{"compound": "Al2Sc2InYN6", "space_group": "Cm", "system": "under +4.5% shear between [001] and [010]", "method": "PBEsol", "energy difference ΔE with respect to the unstrained lattice [meV atom⁻¹]": 11.05, "τ [GPa]": 7.136}
{"compound": "Ga3Pd2", "space_group": "P-3m1", "method": "MACE-MPA-0 (machine-learned potential)", "volume [A^3/atom]": 16.7}